Computed values

- La₂ZnSnO₆ (lanthanum zinc tin oxide) [P2₁/c, #14]: DFT (r2SCAN) V/N 13.1 A^3/atom
- Ni3B [Pnma], (201) surface, no spin: DFT (PBEsol) E_vac − EF 5.14 eV
- NiHfBr₆ (nickel hafnium bromide) [P-31c, #163], (0001)-oriented surface: r2SCAN+rVV10 surface energy σ 0.11 J m-2
- Ni₃Cu₇ intermetallic [C2/m, #12]: r2SCAN+rVV10 bulk elastic modulus 191 GPa
- TiCoBi intermetallic [F-43m, #216]: r2SCAN+rVV10 modulus of rigidity (G) 64 GPa, E-modulus 167 GPa
- AlSbTe [Pnma, #62]: r2SCAN+rVV10 formation energy per atom -0.32 eV atom⁻¹
- tristrontium aluminate [R-3m, #166]: r2SCAN+rVV10 electron density-of-states effective mass 0.42 m_0, hole DOS mass 4.18 m_0, minimum CB to CB+1 separation ΔE_min around the CBM 1.42 eV, electron effective mass in the lightest direction 0.42 m_0, maximum directional electron effective mass 0.46 m_0, magnitude of the exchange splitting of the conduction band edge 0.00 eV
- ScNi₃Ga₂ intermetallic [P6₃/mmc, #194]: DFT (r2SCAN) V/N 13.4 A^3/atom
- SrMg₃O₄ (strontium magnesium oxide) [Pm-3m, #221]: TDDFT on the F centre (PBE0, in an embedded cluster) mean F-center absorption energy (TDDFT) 3.90 eV, lowest F-center absorption energy (TDDFT) 3.90 eV, F-center band splitting (TDDFT) 0.00 eV
- Cu2ZnSiSe4 [I-4], neutral Se vacancy, Se-rich: r2SCAN+rVV10 E_f 2.91 eV
- Na3Ti2Si2O8(PO4) [Cc]: r2SCAN+rVV10 bulk elastic modulus 112 GPa
- Fe₈TaO₄(PO₄)₇ [P1, #1]: r2SCAN+U formation energy per atom -2.19 eV atom⁻¹